Calculated properties

compound	symmetry	case	theory	remark	result
Hf4SeS3Te4	-	V_Te⁰ center (site 2 of 2) in a sheet, periodic cell with 36 atoms	PBEsol	-	vertical distance between the top and bottom atoms 3.597 Å; mean outward relaxation of the nearest neighbours around the defect 0.334 Å; maximum host-atom displacement 0.341 Å
tetragonal BaTiO3	P4mm	neutral O vacancy (next to 1 Ti), 30-atom cell	PBEsol	doubtful: the moment doesn't fit the electron count, so bands are partly filled on this k-mesh	cell spin magnetic moment 1.141 Bohr magnetons; largest atomic spin magnetic moment 0.087 Bohr magnetons
ordered Sc0.5Ga0.5N	Pmmn, orthorhombic	-	PBE	-	atomic volume 11 Å^3/atom
barium chromium arsenide (BaCr2As2)	I4/mmm, tetragonal	-	PBEsol	not the ground state	atomic volume 21 Å^3/atom